Simulation summary

Crystal; Space group; Method; Result
Tl2PbI4; C2/m; r2SCAN+rVV10; "conduction-band density-of-states effective mass 0.27 m_e; effective density of states in the conduction band at 300 K 3.4e+18 cm^-3; energy difference between the first and second conduction bands 0.91 eV; effective hole mass 0.46 m_e; hole density-of-states effective mass 0.47 m_e; effective valence band density of states (300 K) 8e+18 cm^-3"
trigonal TlMgIO6; P312, no. 149; r2SCAN meta-GGA; "conduction-band density-of-states effective mass 0.24 m_e; effective density of states in the conduction band at 300 K 2.9e+18 cm^-3; energy difference between the first and second conduction bands 4.78 eV; effective hole mass 5.8 m_e; hole density-of-states effective mass 19 m_e; effective valence band density of states (300 K) 2e+21 cm^-3"
BaLaMgRuO6; I-4; r2SCAN meta-GGA; "conduction-band density-of-states effective mass 2.5 m_e; effective density of states in the conduction band at 300 K 9.9e+19 cm^-3; ΔE to next CB (same spin) 0.26 eV; effective hole mass 3.2 m_e; hole density-of-states effective mass 3.3 m_e; effective valence band density of states (300 K) 1.5e+20 cm^-3"
C4H12Cu3Mo2N2O10; P-1; r2SCAN+U+rVV10; "conduction-band density-of-states effective mass 17 m_e; effective density of states in the conduction band at 300 K 1.7e+21 cm^-3; ΔE to next CB (same spin) 0.14 eV; effective hole mass 8.0 m_e; hole density-of-states effective mass 5.1 m_e; effective valence band density of states (300 K) 2.9e+20 cm^-3"
tetragonal LaAgOTe; P4/nmm, no. 129; r2SCAN meta-GGA; "conduction-band density-of-states effective mass 4.5 m_e; effective density of states in the conduction band at 300 K 2.4e+20 cm^-3; energy difference between the first and second conduction bands 0.00 eV; effective hole mass 0.51 m_e; hole density-of-states effective mass 1.6 m_e; effective valence band density of states (300 K) 5.2e+19 cm^-3"
tetragonal TlFe(PO4)2; I-4m2, no. 119; r2SCAN+U; "conduction-band density-of-states effective mass 12 m_e; effective density of states in the conduction band at 300 K 1e+21 cm^-3; ΔE to next CB (same spin) 0.03 eV; effective hole mass 3.9 m_e; hole density-of-states effective mass 5.0 m_e; effective valence band density of states (300 K) 2.8e+20 cm^-3"
Zn2BeCl6; C2/c; r2SCAN+rVV10; "conduction-band density-of-states effective mass 0.51 m_e; effective density of states in the conduction band at 300 K 9.1e+18 cm^-3; energy difference between the first and second conduction bands 0.49 eV; effective hole mass 4.4 m_e; hole density-of-states effective mass 5.1 m_e; effective valence band density of states (300 K) 2.9e+20 cm^-3"
triclinic Mn6O11F; P1, no. 1; r2SCAN+U; "conduction-band density-of-states effective mass 2.7 m_e; effective density of states in the conduction band at 300 K 1.1e+20 cm^-3; ΔE to next CB (same spin) 0.04 eV; effective hole mass 2.0 m_e; hole density-of-states effective mass 3.6 m_e; effective valence band density of states (300 K) 1.7e+20 cm^-3"
monoclinic technetium tetrabromide; P2/c, no. 13; r2SCAN+rVV10; "conduction-band density-of-states effective mass 4.1 m_e; effective density of states in the conduction band at 300 K 2.1e+20 cm^-3; ΔE to next CB (same spin) 0.00 eV; effective hole mass 4.2 m_e; hole density-of-states effective mass 6.9 m_e; effective valence band density of states (300 K) 4.6e+20 cm^-3"
orthorhombic SrGe2F11; Ima2, no. 46; r2SCAN meta-GGA; "conduction-band density-of-states effective mass 14 m_e; effective density of states in the conduction band at 300 K 1.3e+21 cm^-3; effective hole mass 4.8 m_e; hole density-of-states effective mass 5.0 m_e; effective valence band density of states (300 K) 2.8e+20 cm^-3; spacing between the uppermost valence band and the next one of like spin 0.01 eV"
monoclinic Hf3O3N2; Cm, no. 8; r2SCAN meta-GGA; "conduction-band density-of-states effective mass 1.7 m_e; effective density of states in the conduction band at 300 K 5.8e+19 cm^-3; energy difference between the first and second conduction bands 0.04 eV; effective hole mass 1.5 m_e; hole density-of-states effective mass 6.0 m_e; effective valence band density of states (300 K) 3.7e+20 cm^-3"
orthorhombic RbLuZnO3; Cmcm, no. 63; r2SCAN meta-GGA; "conduction-band density-of-states effective mass 0.38 m_e; effective density of states in the conduction band at 300 K 6e+18 cm^-3; energy difference between the first and second conduction bands 1.95 eV; effective hole mass 5.3 m_e; hole density-of-states effective mass 13 m_e; effective valence band density of states (300 K) 1.1e+21 cm^-3"
cubic CsMgAsO4·6H2O; F-43m, no. 216; r2SCAN meta-GGA; "conduction-band density-of-states effective mass 0.52 m_e; effective density of states in the conduction band at 300 K 9.3e+18 cm^-3; energy difference between the first and second conduction bands 2.81 eV; effective hole mass 6.0 m_e; hole density-of-states effective mass 13 m_e; effective valence band density of states (300 K) 1.1e+21 cm^-3"
hexagonal RaCeN2; P63/mmc, no. 194; r2SCAN meta-GGA; "conduction-band density-of-states effective mass 1.5 m_e; effective density of states in the conduction band at 300 K 4.4e+19 cm^-3; energy difference between the first and second conduction bands 0.21 eV; effective hole mass 1.1 m_e; hole density-of-states effective mass 1.6 m_e; effective valence band density of states (300 K) 5.2e+19 cm^-3"
tetragonal Ag2InAlTe4; I-4, no. 82; r2SCAN+rVV10; "conduction-band density-of-states effective mass 0.12 m_e; effective density of states in the conduction band at 300 K 1e+18 cm^-3; energy difference between the first and second conduction bands 1.16 eV; effective hole mass 0.61 m_e; hole density-of-states effective mass 0.83 m_e; effective valence band density of states (300 K) 1.9e+19 cm^-3"
triclinic CrNbF6; P-1, no. 2; r2SCAN+U; "conduction-band density-of-states effective mass 9.8 m_e; effective density of states in the conduction band at 300 K 7.7e+20 cm^-3; ΔE to next CB (same spin) 0.00 eV; effective hole mass 24 m_e; hole density-of-states effective mass 15 m_e; effective valence band density of states (300 K) 1.5e+21 cm^-3"
C14H12O5S; P-1; r2SCAN+rVV10; "conduction-band density-of-states effective mass 13 m_e; effective density of states in the conduction band at 300 K 1.1e+21 cm^-3; energy difference between the first and second conduction bands 0.02 eV; effective hole mass 27 m_e; hole density-of-states effective mass 11 m_e; effective valence band density of states (300 K) 9.5e+20 cm^-3"
La2MnN3; Immm; r2SCAN meta-GGA; "conduction-band density-of-states effective mass 1.9 m_e; effective density of states in the conduction band at 300 K 6.8e+19 cm^-3; ΔE to next CB (same spin) 0.59 eV; effective hole mass 1.4 m_e; hole density-of-states effective mass 3.7 m_e; effective valence band density of states (300 K) 1.8e+20 cm^-3"
Ba5P8; C2/m; r2SCAN+rVV10; "conduction-band density-of-states effective mass 0.85 m_e; effective density of states in the conduction band at 300 K 2e+19 cm^-3; energy difference between the first and second conduction bands 0.29 eV; effective hole mass 0.88 m_e; hole density-of-states effective mass 1.6 m_e; effective valence band density of states (300 K) 5.3e+19 cm^-3"
monoclinic C4H14Ga2N2Se5; C2/c, no. 15; r2SCAN+rVV10; "conduction-band density-of-states effective mass 4.3 m_e; effective density of states in the conduction band at 300 K 2.2e+20 cm^-3; energy difference between the first and second conduction bands 0.97 eV; effective hole mass 3.9 m_e; hole density-of-states effective mass 5.1 m_e; effective valence band density of states (300 K) 2.9e+20 cm^-3"
triclinic Ag2PbZrCl8; P-1, no. 2; r2SCAN+rVV10; "conduction-band density-of-states effective mass 6.1 m_e; effective density of states in the conduction band at 300 K 3.8e+20 cm^-3; energy difference between the first and second conduction bands 0.04 eV; effective hole mass 2.1 m_e; hole density-of-states effective mass 4.9 m_e; effective valence band density of states (300 K) 2.7e+20 cm^-3"
monoclinic Ag2Ni2TeO6; C2/m, no. 12; r2SCAN+U; "conduction-band density-of-states effective mass 0.32 m_e; effective density of states in the conduction band at 300 K 4.5e+18 cm^-3; ΔE to next CB (same spin) 2.60 eV; effective hole mass 1.9 m_e; hole density-of-states effective mass 7.0 m_e; effective valence band density of states (300 K) 4.7e+20 cm^-3"
Cs2HgFeBr6; I4/mmm; r2SCAN+U+rVV10; "conduction-band density-of-states effective mass 0.46 m_e; effective density of states in the conduction band at 300 K 7.8e+18 cm^-3; ΔE to next CB (same spin) 3.38 eV; energy separation to the opposite-spin conduction band minimum 0.33 eV; effective hole mass 0.81 m_e; hole density-of-states effective mass 1.8 m_e"
orthorhombic MgAlF5; Immm, no. 71; r2SCAN meta-GGA; "conduction-band density-of-states effective mass 0.56 m_e; effective density of states in the conduction band at 300 K 1.1e+19 cm^-3; energy difference between the first and second conduction bands 4.64 eV; effective hole mass 3.4 m_e; hole density-of-states effective mass 3.9 m_e; effective valence band density of states (300 K) 1.9e+20 cm^-3"